Computed values

[r2SCAN+rVV10] InSn2Te3 [P-3m1]: density = 6.59 g cm⁻³, energy relative to the most stable decomposition products = 28 meV atom⁻¹, atomisation energy per atom = 3.16 eV/atom, D(EF) = 0.34 per eV per atom
[DFT-r2SCAN] Ni2NbB2 [C2/m]: elastic shear modulus = 127 GPa, modulus of elasticity = 323 GPa
[DFT-HSE06] MoLaO3 [Pnma], temperature: 300: proportion of heat-carrying phonon scattering due to 4-phonon interactions at 300 K (Peierls-Boltzmann equation, HSE06 hybrid functional) = 6.4 %, cutoff MFP giving half of the total lattice thermal conductivity at 300 K by the BTE with the HSE06 hybrid functional = 37.9 nm
[DFT-r2SCAN] TaFeB [P-62m], (21-31) surface: surface energy σ = 3.51 J/m²
[r2SCAN, harmonic] SrIr4Ge2 [P42/mnm]: 1D u_rms(Ge) at 298 K (r2SCAN) = 0.0656 Å
[DFT-HSE06] ScGa3N4 [Cm]: V/N = 12.1 Å^3/atom
[DFT-r2SCAN] Ta2Cu3Tl3S8 [C2]: elastic shear modulus = 10 GPa, modulus of elasticity = 25 GPa
[DFT-r2SCAN] HgBeSe2 [I-42d]: largest eigenvalue of κ_lat (r2SCAN, phonon BTE, T = 300 K) = 1.60 W/mK